{"compound": "gaseous RhBr4", "system": "name: rhodium tetrabromide", "method": "ωB97X-D3(BJ)", "Hirshfeld charge of the rhodium atom [e]": 0.39, "minimum Hirshfeld charge on a single Br atom [e]": -0.13, "most positive Hirshfeld charge on a single Br atom [e]": -0.06, "Hirshfeld atomic spin population of rhodium": 0.58, "lowest Hirshfeld spin population on a single Br atom": 0.05, "maximum Hirshfeld net spin (α − β) at any one bromine centre": 0.16}
{"compound": "gaseous Rh(CO)", "system": "name: carbonylrhodium", "method": "ωB97X-D3(BJ)", "Hirshfeld charge of the rhodium atom [e]": 0.14, "Hirshfeld charge on the CO ligand [e]": -0.14, "Hirshfeld atomic spin population of rhodium": 1.03, "Hirshfeld spin density on the CO ligand": -0.03}
{"compound": "gaseous Rh(Me-amd)2⁺", "system": "singlet, cation of: bis(N,N'-dimethylacetamidinato)rhodium", "method": "ωB97X-D3(BJ)", "remark": "a ground state's spin is unsure", "Hirshfeld charge of the rhodium atom [e]": 0.44, "Hirshfeld charge on each N,N'-dimethylacetamidinato ligand [e]": 0.28}
{"compound": "gaseous RhCl(PF3)2⁻", "system": "doublet, anion of: chlorobis(trifluorophosphine)rhodium", "method": "ωB97X-D3(BJ)", "Hirshfeld charge of the rhodium atom [e]": -0.06, "Hirshfeld charge of the chlorine atom [e]": -0.49, "Hirshfeld charge on each trifluorophosphine ligand [e]": -0.23, "Hirshfeld atomic spin population of rhodium": 0.64, "Hirshfeld atomic spin population of chlorine": 0.09, "Hirshfeld spin population on each trifluorophosphine ligand": 0.14}
{"compound": "gaseous RhOI2⁻", "system": "triplet, anion of: diiodooxorhodium", "method": "ωB97X-D3(BJ)", "Hirshfeld charge of the rhodium atom [e]": 0.21, "Hirshfeld charge of the oxygen atom [e]": -0.33, "Hirshfeld net atomic charge on each iodine [e]": -0.44, "Hirshfeld atomic spin population of rhodium": 1.11, "Hirshfeld atomic spin population of oxygen": 0.75, "Hirshfeld spin density on each iodine atom": 0.07}
{"compound": "gaseous RhCl(CO)2⁺", "system": "doublet, cation of: dicarbonylchlororhodium", "method": "ωB97X-D3(BJ)", "Hirshfeld charge of the rhodium atom [e]": 0.68, "Hirshfeld charge of the chlorine atom [e]": -0.12, "minimum Hirshfeld fragment charge of one carbonyl ligand [e]": 0.20, "highest Hirshfeld charge on any carbonyl ligand [e]": 0.24, "Hirshfeld atomic spin population of rhodium": 0.97, "Hirshfeld atomic spin population of chlorine": 0.00}
{"compound": "gaseous Rh(hfac)(C2H4)2", "system": "name: bis(ethylene)(hexafluoroacetylacetonato)rhodium", "method": "ωB97X-D3(BJ)", "Hirshfeld charge of the rhodium atom [e]": 0.36, "Hirshfeld charge on the hexafluoroacetylacetonato ligand [e]": -0.32, "Hirshfeld charge on each ethylene ligand [e]": -0.02}
{"compound": "gaseous Rh(OH)2⁻", "system": "triplet, anion of: dihydroxorhodium", "method": "ωB97X-D3(BJ)", "Hirshfeld charge of the rhodium atom [e]": -0.11, "Hirshfeld partial charge of each hydroxide ligand [e]": -0.44, "Hirshfeld atomic spin population of rhodium": 1.75, "Hirshfeld Nα − Nβ for each hydroxo ligand": 0.13}
{"compound": "gaseous Rh(Me-amd)(CO)2⁻", "system": "doublet, anion of: dicarbonyl(N,N'-dimethylacetamidinato)rhodium", "method": "ωB97X-D3(BJ)", "Hirshfeld charge of the rhodium atom [e]": 0.14, "Hirshfeld charge on the N,N'-dimethylacetamidinato ligand [e]": -0.52, "Hirshfeld charge on each CO ligand [e]": -0.31, "Hirshfeld atomic spin population of rhodium": 0.44, "Hirshfeld spin population on the N,N'-dimethylacetamidinato ligand": 0.12, "spin population per CO ligand (Hirshfeld)": 0.22}
{"compound": "gaseous Rh(SiH3)(CO)3⁺", "system": "doublet, cation of: tricarbonyl(silyl)rhodium", "method": "ωB97X-D3(BJ)", "Hirshfeld charge of the rhodium atom [e]": 0.36, "Hirshfeld group charge q(silyl) [e]": 0.19, "Hirshfeld charge on each CO ligand [e]": 0.15, "Hirshfeld atomic spin population of rhodium": 0.73, "Hirshfeld spin on the silyl ligand": 0.06, "min. Hirshfeld spin pop., single carbonyl ligand": 0.06}
{"compound": "gaseous RhMe2⁻", "system": "singlet, anion of: dimethylrhodium", "method": "ωB97X-D3(BJ)", "Hirshfeld charge of the rhodium atom [e]": -0.26, "Hirshfeld group charge of each methyl ligand [e]": -0.37}
{"compound": "gaseous RhCp(NMe3)", "system": "name: (cyclopentadienyl)(trimethylamine)rhodium", "method": "ωB97X-D3(BJ)", "Hirshfeld charge of the rhodium atom [e]": 0.12, "Hirshfeld fragment charge of Cp [e]": -0.31, "Hirshfeld charge on the trimethylamine ligand [e]": 0.19, "Hirshfeld atomic spin population of rhodium": 1.57, "Hirshfeld α − β electron population of the cyclopentadienyl ligand": 0.34, "Hirshfeld spin population on the trimethylamine ligand": 0.09}
{"compound": "gaseous Rh(Me-amd)(cod)⁺", "system": "doublet, cation of: (1,5-cyclooctadiene)(N,N'-dimethylacetamidinato)rhodium", "method": "ωB97X-D3(BJ)", "Hirshfeld charge of the rhodium atom [e]": 0.48, "Hirshfeld charge on the N,N'-dimethylacetamidinato ligand [e]": 0.18, "Hirshfeld charge on the 1,5-cyclooctadiene ligand [e]": 0.33, "Hirshfeld atomic spin population of rhodium": 0.69, "Hirshfeld spin population on the N,N'-dimethylacetamidinato ligand": 0.29, "Hirshfeld spin population on the 1,5-cyclooctadiene ligand": 0.02}
{"compound": "gaseous RhF3⁻", "system": "doublet, anion of: rhodium trifluoride", "method": "ωB97X-D3(BJ)", "remark": "a ground state's spin is unsure", "Hirshfeld charge of the rhodium atom [e]": 0.30, "minimum Hirshfeld charge on a single F atom [e]": -0.44, "most positive Hirshfeld charge on a single F atom [e]": -0.42, "Hirshfeld atomic spin population of rhodium": 0.89, "lowest Hirshfeld spin population on a single F atom": -0.01, "maximum Hirshfeld net spin (α − β) at any one fluorine centre": 0.06}
{"compound": "gaseous RhCp(PF3)⁻", "system": "doublet, anion of: (cyclopentadienyl)(trifluorophosphine)rhodium", "method": "ωB97X-D3(BJ)", "Hirshfeld charge of the rhodium atom [e]": 0.00, "Hirshfeld fragment charge of Cp [e]": -0.56, "PF3 Hirshfeld charge [e]": -0.44, "Hirshfeld atomic spin population of rhodium": 0.77, "Hirshfeld α − β electron population of the cyclopentadienyl ligand": 0.14, "Hirshfeld spin population on the trifluorophosphine ligand": 0.09}
{"compound": "gaseous RhH(chd)", "system": "name: (1,3-cyclohexadiene)hydridorhodium", "method": "ωB97X-D3(BJ)", "Hirshfeld charge of the rhodium atom [e]": 0.22, "Hirshfeld charge on the terminal H atom bonded to the central Rh [e]": -0.17, "Hirshfeld charge on the 1,3-cyclohexadiene ligand [e]": -0.05}
{"compound": "gaseous Rh(MeCp)(C2H4)", "system": "name: (ethylene)(methylcyclopentadienyl)rhodium", "method": "ωB97X-D3(BJ)", "Hirshfeld charge of the rhodium atom [e]": 0.30, "sum of Hirshfeld atomic charges over the MeCp ligand [e]": -0.08, "net charge on the bound ethylene molecule from Hirshfeld population analysis [e]": -0.22}
{"compound": "gaseous Rh(O2CH)2⁻", "system": "singlet, anion of: bis(formato)rhodium", "method": "ωB97X-D3(BJ)", "Hirshfeld charge of the rhodium atom [e]": 0.07, "Hirshfeld charge on each formato ligand [e]": -0.54}
{"compound": "gaseous RhMeF⁺", "system": "triplet, cation of: fluoro(methyl)rhodium", "method": "ωB97X-D3(BJ)", "Hirshfeld charge of the rhodium atom [e]": 0.95, "Hirshfeld charge on the CH₃ ligand [e]": 0.23, "Hirshfeld charge of the fluorine atom [e]": -0.18, "Hirshfeld atomic spin population of rhodium": 1.76, "Hirshfeld spin on the Me ligand": 0.01, "Hirshfeld atomic spin population of fluorine": 0.23}
{"compound": "gaseous RhCp(C2H4)", "system": "name: (cyclopentadienyl)(ethylene)rhodium", "method": "ωB97X-D3(BJ)", "Hirshfeld charge of the rhodium atom [e]": 0.31, "Hirshfeld fragment charge of Cp [e]": -0.10, "net charge on the bound ethylene molecule from Hirshfeld population analysis [e]": -0.21}
{"compound": "gaseous Rh(allyl)(CO)3⁺", "system": "doublet, cation of: (allyl)tricarbonylrhodium", "method": "ωB97X-D3(BJ)", "Hirshfeld charge of the rhodium atom [e]": 0.39, "Hirshfeld charge of the allyl group [e]": 0.22, "minimum Hirshfeld fragment charge of one carbonyl ligand [e]": 0.13, "highest Hirshfeld charge on any carbonyl ligand [e]": 0.14, "Hirshfeld atomic spin population of rhodium": 0.79, "Hirshfeld spin population on the allyl ligand": 0.03}
{"compound": "gaseous RhBr(CO)2⁺", "system": "doublet, cation of: bromodicarbonylrhodium", "method": "ωB97X-D3(BJ)", "Hirshfeld charge of the rhodium atom [e]": 0.56, "Hirshfeld charge of the bromine atom [e]": 0.04, "minimum Hirshfeld fragment charge of one carbonyl ligand [e]": 0.20, "highest Hirshfeld charge on any carbonyl ligand [e]": 0.21, "Hirshfeld atomic spin population of rhodium": 0.74, "Hirshfeld atomic spin population of bromine": 0.24}
{"compound": "gaseous RhCp(CNMe)⁻", "system": "doublet, anion of: (cyclopentadienyl)(methyl isocyanide)rhodium", "method": "ωB97X-D3(BJ)", "Hirshfeld charge of the rhodium atom [e]": 0.04, "Hirshfeld fragment charge of Cp [e]": -0.60, "Hirshfeld charge on the methyl isocyanide ligand [e]": -0.44, "Hirshfeld atomic spin population of rhodium": 0.80, "Hirshfeld α − β electron population of the cyclopentadienyl ligand": 0.14, "Hirshfeld spin population on the methyl isocyanide ligand": 0.06}
{"compound": "gaseous Rh(cod)⁺", "system": "singlet, cation of: (1,5-cyclooctadiene)rhodium", "method": "ωB97X-D3(BJ)", "Hirshfeld charge of the rhodium atom [e]": 0.54, "Hirshfeld charge on the 1,5-cyclooctadiene ligand [e]": 0.46}
{"compound": "gaseous RhMe⁻", "system": "doublet, anion of: methylrhodium", "method": "ωB97X-D3(BJ)", "Hirshfeld charge of the rhodium atom [e]": -0.57, "Hirshfeld charge on the CH₃ ligand [e]": -0.43, "Hirshfeld atomic spin population of rhodium": 0.99, "Hirshfeld spin on the Me ligand": 0.01}
{"compound": "gaseous RhCp(SMe2)", "system": "name: (cyclopentadienyl)(dimethyl sulfide)rhodium", "method": "ωB97X-D3(BJ)", "remark": "a ground state's spin is unsure", "Hirshfeld charge of the rhodium atom [e]": 0.10, "Hirshfeld fragment charge of Cp [e]": -0.26, "Hirshfeld charge on the dimethyl sulfide ligand [e]": 0.16, "Hirshfeld atomic spin population of rhodium": 1.53, "Hirshfeld α − β electron population of the cyclopentadienyl ligand": 0.36, "Hirshfeld spin population on the dimethyl sulfide ligand": 0.11}
{"compound": "gaseous RhOBr2", "system": "name: dibromooxorhodium", "method": "ωB97X-D3(BJ)", "Hirshfeld charge of the rhodium atom [e]": 0.49, "Hirshfeld charge of the oxygen atom [e]": -0.19, "Hirshfeld net atomic charge on each bromine [e]": -0.15, "Hirshfeld atomic spin population of rhodium": 0.55, "Hirshfeld atomic spin population of oxygen": 0.43, "Hirshfeld spin density on each bromine atom": 0.01}
{"compound": "gaseous RhH(PF3)3", "system": "name: hydridotris(trifluorophosphine)rhodium", "method": "ωB97X-D3(BJ)", "Hirshfeld charge of the rhodium atom [e]": -0.06, "Hirshfeld charge of the hydrogen atom [e]": -0.08, "least positive Hirshfeld charge on one trifluorophosphine ligand [e]": 0.02, "most positive Hirshfeld charge on one trifluorophosphine ligand [e]": 0.06}
{"compound": "gaseous RhI", "system": "name: rhodium monoiodide", "method": "ωB97X-D3(BJ)", "Hirshfeld charge of the rhodium atom [e]": 0.33, "Hirshfeld charge of the iodine atom [e]": -0.33, "Hirshfeld atomic spin population of rhodium": 1.94, "Hirshfeld atomic spin population of iodine": 0.06}
{"compound": "gaseous Rh(CO)(PF3)⁺", "system": "singlet, cation of: carbonyl(trifluorophosphine)rhodium", "method": "ωB97X-D3(BJ)", "Hirshfeld charge of the rhodium atom [e]": 0.49, "Hirshfeld charge on the CO ligand [e]": 0.14, "PF3 Hirshfeld charge [e]": 0.36}
{"compound": "gaseous Rh(allyl)", "system": "name: (allyl)rhodium", "method": "ωB97X-D3(BJ)", "Hirshfeld charge of the rhodium atom [e]": 0.22, "Hirshfeld charge of the allyl group [e]": -0.22}
{"compound": "gaseous Rh(acac)2⁻", "system": "singlet, anion of: bis(acetylacetonato)rhodium", "method": "ωB97X-D3(BJ)", "Hirshfeld charge of the rhodium atom [e]": 0.10, "Hirshfeld charge on each acetylacetonato ligand [e]": -0.55}